{"formula": "GaLa2O6Sc", "sg": "P-6m2, No. 187", "xc": "DFT-PBE", "mass density [g/cm3]": 5.458, "average distance from each atom to its closest neighbor [Å]": 2.088, "lattice constant a [Å]": 3.796, "cell parameter along the c axis [Å]": 11.91, "avg. NN distance at the Ga site (2 neighbors) [Å]": 1.855}